Calculated properties

| Formula | Space group | System | Functional | Remark | Average DOS within approximately ±0.4 eV of the Fermi level [states/eV per atom] |
|---|---|---|---|---|---|
| ZrTa$_{3}$C$_{4}$ | No. 47 | Hf$_{\mathrm{Zr}}$, 1 in every 4 substituted | r2SCAN+SOC | - | 0.305 |
| NiSi | No. 59 | In$_{\mathrm{Si}}$, 1 in every 16 substituted | r2SCAN | - | 0.247 |
| LaRhCoAs$_{2}$ | No. 129 | Ga$_{\mathrm{As}}$ (5-fold site), 25% Ga substitution | HSE06 | - | 0.317 |
| ScAg8 | I4/mmm | neutral Sc-on-Ag antisite (next to 11 Ag and 1 Sc), 27-atom cell | HSE06 | - | 0.415 |
| CaZn$_{3}$Ga | No. 107 | Sn$_{\mathrm{Ga}}$, 1 in every 5 substituted | LDA | - | 0.388 |
| rocksalt ZrN | - | In$_{\mathrm{Zr}}$, 1 in every 16 substituted | r2SCAN+D3(BJ)-ATM | - | 0.293 |
| TaRhNiCu | No. 119 | - | PBEsol | - | 0.454 |
| Ca$_{2}$RuRh$_{3}$Si$_{4}$ | No. 115 | neutral Rh$_{\mathrm{i}}$, 30 atoms/cell | PBEsol | - | 0.390 |
| TaIrAl | No. 189 | Pt$_{\mathrm{Ir}}$ (next to 6 Al, 2 Ir and 3 Ta), 1 in every 9 substituted | PBEsol | - | 0.445 |
| ZrMoSe3Te | P3m1 | - | SCAN+rVV10 | - | 0.375 |
| Ba$_{2}$SrCa | No. 99 | Mg$_{\mathrm{Ba}}$ (next to 8 Ba, 4 Ca and 2 Sr), 1 in every 16 substituted | BLYP | - | 1.228 |
| Au4In3Sb3 | P3m1 | - | HSE06 | - | 0.337 |
| Cu3Sn | I4/mmm | neutral Sn vacancy, 32-atom cell | SOGGA | doubtful | 0.247 |
| ScAgGa | P31m | Cu substituting for Ag (next to 3 Ga and 6 Sc), 1 in 9 | r2SCAN | - | 0.423 |
| Ir$_{2}$NiCu$_{2}$Al$_{5}$ | No. 38 | Cd$_{\mathrm{Al}}$ (next to 6 Al, 6 Cu and 2 Ni), 1 in every 20 substituted | LDA | - | 0.279 |
| RhCoZnGa | No. 216 | Hg$_{\mathrm{Ga}}$, 1 in every 8 substituted | PBEsol | - | 0.721 |